Computed values

formula & space group & case & functional & remark & result & experimental value \\
\hline
amorphous SiO$_2$ with 4.1 OH/nm² & - & reaction O-H* + Ru(EtCp)2 → O-Ru(EtCp)* + EtCpH (Ru(EtCp)2 = bis(ethylcyclopentadienyl)ruthenium) at a full inhibitor layer of (dimethylamino)trimethylsilane (bound by SiMe3(NMe2) + H* → SiC3H9* + C2H7N; 2.8 per nm²), less one molecule per cell,, 1.45 nm² periodic slab model & rev-vdW-DF2//r2SCAN+rVV10 & not checked against measurements; one patch of a glass that a learned potential made; the slab has a lower form & E$_{TS}$ relative to the separated reactants 1.85 eV; energy barrier with respect to the adsorbed state 2.53 eV; reaction energy to the adsorbed products, relative to the separated reactants 0.80 eV; reaction energy to the fully separated products, referenced to the separated reactants 2.07 eV & - \\
Si–F bond cleavage in Si(OH)F$_2$-F by OH⁻ in aqueous solution & - & associative attack at 1 molar etchant, with 3 more water molecules included explicitly & ωB97M-V/SMD//B3LYP-D4 & this method missed its lab check & G(reactant complex) − G(separated reactants) at 25 °C -50.1 kJ/mol; G$_{rel}$ of the 1st TS (Si–O formation with 2-fold H transfer, 25 °C, separated reactants as reference) 0.0 kJ/mol; free energy of the adduct intermediate relative to the isolated reactants at 25 °C -77.2 kJ/mol; Gibbs free energy change ΔG on going from the separated reactants to the second TS (Si–F scission) at 25 °C -40.9 kJ/mol; ΔG$_{PC}$ relative to isolated reactants (T = 25 °C) -60.5 kJ/mol & - \\
bare tungsten(110) & - & reaction SiMe(NMe2)3 → C7H20N3Si* + H* (by C-H scission; SiMe(NMe2)3 = tris(dimethylamino)(methyl)silane), 1.13 nm² periodic slab model & RPBE//r2SCAN+rVV10 & r2SCAN+rVV10 missed its lab check on barriers; a lower path may exist & energy barrier with respect to the adsorbed state 0.14 eV; E$_{TS}$ relative to the separated reactants 1.27 eV & - \\
elementary step cyclo-C5* → CCCCC* on the Mo(110) surface & - & ring-C5: a ring of bare carbon atoms & RPBE//rev-vdW-DF2 & - & transition-state energy relative to the adsorbed reactant 0.37 eV & - \\
clean (0001) surface of ruthenium & - & C atom (in C10H10ClHf; bonded to H, 2 C and Hf; one of 8 alike) of reacted HfCp2Cl2 (split into C10H10ClHf (on Ru) and Cl (on Ru)), areal coverage of 0.99 per square nanometer & PBEsol ΔSCF on r2SCAN+rVV10 geometries & not checked against measurements; other products may be lower; a charge-transfer final state, so the main line may lie higher & core-level C 1s binding-energy shift (relative to C bonded to H, 2 C and Hf in gaseous HfCp2Cl2, after adding the adsorbate-free surface's work function) -0.75 eV & - \\
HfCl$_4$ on the chlorinated monoclinic HfO$_2$($\bar{1}$11) slab, terminal Cl at 2.3 nm⁻² and bridging Cl at 6.9 nm⁻² & - & molecularly adsorbed at 0.76 per nm² & rev-vdW-DF2//r2SCAN+rVV10 & not checked against measurements & E$_{ads}$ (negative for stable adsorption) -0.44 eV & - \\
HfO2/SiO2 on Si(001) & - & Si atom (bonded to 3 O at 1.63 to 1.65 Å and 1 Si at 2.47 Å; 1.4 Å from the defect's centre; 2.2 Å into the amorphous SiO2 from the Si/SiO2 interface at the channel's lower face) at an O vacancy (charge 0; 0.9 Å into the amorphous SiO2 from the Si/SiO2 interface at the channel's lower face) in a stack & PBEsol ΔSCF on HSE06 geometries & atoms' shifts narrowly missed their lab check; one small model of the interface; the frozen core made Si's shifts 12% too large in test molecules & Si 2p core-level shift (CLS) referenced to the same atom in the defect-free cell -0.84 eV; Si 2p initial-state shift referenced to the same atom without the defect -0.04 eV; final-state contribution to the Si 2p core-level shift relative to the same atom without the defect -0.80 eV & - \\
Rh(hfac)(CO)2 adsorbed on Rh(211) & - & hfac: hexafluoroacetylacetonate & detailed balance with unit sticking on rev-vdW-DF2 & this method missed its lab check on binding energies & log10 k$_{des}$ (s⁻¹) at 200 °C -23.6; log10 k$_{des}$ (s⁻¹) at 300 °C -16.4; log10 k$_{des}$ (s⁻¹) at 400 °C -11.3 & - \\
wurtzite AlN with Be on 8.33% of the cation sites and Ti on 8.33% of the cation sites & - & stress-free, one quasi-random Al40Be4Ti4N48 cell & r²SCAN & not checked against measurements & lattice parameter a 3.111 angstrom; c-axis lattice parameter 4.937 angstrom & - \\
Ni2Si & Pnma & (100) surface, outer planes as cut: Ni/Ni/Ni/Ni at depths of 0.0/0.6/1.1/1.7 Å, axes: 5.0 × 3.7 × 7.0 Å & r2SCAN+rVV10//rev-vdW-DF2 & not checked against measurements & electron work function 4.45 eV & Ni2Si (Pnma): work function 4.79 eV (polycrystal) \\
amorphous In-Ga mixed oxide with a molar In-to-Ga ratio of 1:5 & - & Ga atom (neighbours O at 1.82, 1.83, 1.88 and 2.01 Å; nearest metal In at 2.85 Å; 3.61 Å from the defect) at an O vacancy holding one H (charge 0; as H on metal; the missing O was bonded to 3 Ga; nearest metals Ga at 1.7 Å, Ga at 1.9 Å, Ga at 2.2 Å, In at 3.1 Å and Ga at 3.4 Å) & HSE06 on r2SCAN geometries & not checked against measurements; a learned potential made the glass; this method's Ga and In couplings were 30 to 70% too small in two measured radicals; the isotropic part lacks core polarization; this form is never the stable one in HSE06 & Fermi contact term of the ⁶⁹Ga nucleus 162 MHz; ⁶⁹Ga hyperfine tensor principal component with the smallest absolute value 153 MHz; gallium-69 principal hyperfine parameter A of intermediate magnitude 154 MHz; ⁶⁹Ga hyperfine principal value (largest in magnitude) 179 MHz & - \\
P21/c-phase Hf$_{0.5}$Zr$_{0.5}$O$_2$ with 6.25% of cation sites Y, 6.25% of cation sites Gd and 3.12% of O sites vacant to compensate charge & - & σ = 0, single SQS configuration, Hf$_{14}$Zr$_{14}$Y$_2$Gd$_2$O$_{62}$ & r²SCAN & - & direction-averaged clamped-strain static permittivity 18.7; smallest principal component of the clamped static dielectric tensor 16.1; second-largest principal static permittivity at constant strain 19.2; highest principal static k value at fixed strain 20.8 & - \\
a-InGaZnO (In:Ga:Zn = 1:2:1) with one O atom replaced by F & - & per-site values, averaged & HSE & a learned potential made the glass; not checked against measurements; some of its traps are shallow in r2SCAN, and may ionise in a larger cell & transition level ε(+1/-1) measured down from the CBM -0.53 eV & - \\
aqueous oxidation of the Si-C bond of Si(OSiH3)3-CH3 (a cluster model of a low-k organosilicate) by H2O2 with F⁻ & - & nonconcerted oxidation, 3 additional explicit H₂O, 1 M preformed etchant complex & ωB97M-V/SMD//B3LYP-D4 & this method missed its lab check & ΔG‡ component at 25 °C from the electronic energy in vacuum 31.8 kJ/mol; continuum solvation contribution to the Gibbs energy of activation at 25 °C 65.0 kJ/mol; zero-point vibrational energy (ZPVE) contribution to the Gibbs energy of activation at 25 °C 1.0 kJ/mol; thermal enthalpy term ΔH‡_therm of the Gibbs energy of activation at 25 °C -2.4 kJ/mol; entropic contribution (−TΔS‡) to the Gibbs free energy of activation at 25 °C 62.4 kJ/mol & - \\
Mn_Al at the Σ5 (310)[001] STGB of CsCl-type NiAl & - & one segregated atom for every 0.78 nm² of boundary & GGA-PBEsol & not checked against measurements & minimum segregation energy over all sites, relative to a substitutional site in bulk NiAl (negative if bound) 0.02 eV & - \\
amorphous Si$_3$N$_4$ surface with 4.3 NH$_2$ nm⁻² and 4.3 NH nm⁻² & - & reaction C3H7Cl2Si* + H2O → C3H8Cl2OSi + H* at a full inhibitor layer of trichloro(propyl)silane (bound by Si(nPr)Cl3 + H* → SiC3H7Cl2* + HCl; 2.6 per nm²), 1.16 nm² periodic slab model & ωB97M-V//r2SCAN+rVV10 & r2SCAN+rVV10 missed its lab check on layers' densities and losses; its edge-sharing tetrahedra may be unusually reactive; one patch of a glass that a learned potential made; the slab has a lower form & reaction energy to the adsorbed products, relative to the separated reactants -0.52 eV; reaction energy to the fully separated products, referenced to the separated reactants 0.38 eV; by-product desorption energy 0.89 eV & - \\